Calculated properties

According to HSE03, rhombohedral ordered Sn₀.₅Ge₀.₅S (R3̄m) (remark: doubtful: the step to a band edge, which was taken from another method's bands, may not hold here) has a theoretical band gap of 0.00 eV.